formula	symmetry	functional	remark	energy relative to the composition-weighted average of LiMgInO3 and LiMgGaO3 in their Imm2 forms [meV per atom]
GaInMg2Li2O6	C2, no. 5	rev-vdW-DF2	doubtful: it includes the strain energy of another functional's geometry	8.972